We ran rev-vdW-DF2 on the reaction AlCl3* → AlCl2* + Cl* on Al-terminated Al3Ta(110) precovered with 7.2 Br per nm² (1.4 nm² cell) (remark: the layer has a lower arrangement that the search missed; the surface itself rearranges; may include a further rebuilding of the surface) and found that its transition-state Al–Cl bond length for the bond being broken is 2.48 Å, its absolute value of the transition-state imaginary frequency, frozen slab is 35 cm-1, its Q_ads^TS (Bader, net) is -0.08 e and its ZPE(TS) − ZPE(reactant state) is -0.01 eV. When the surface reaction Al(CH3)2Cl(ads) → Al(CH3)2(ads) + Cl(ads) on Al/Co-terminated CoAl(110) initially covered with CH3 at 6.6 per nm² (in-plane cell area 0.91 nm²) is calculated with rev-vdW-DF2 (remark: the barrier may be too high, as the path starts above the reactants' lowest state; the saddle has no imaginary mode on a rigid slab; the layer rearranges into a higher form than its reference, and a lower one may exist), the transition-state Al–Cl bond length for the bond being broken is 2.85 Å, the Q_ads^TS (Bader, net) is -0.17 e and the ZPE(TS) − ZPE(reactant state) is -0.01 eV.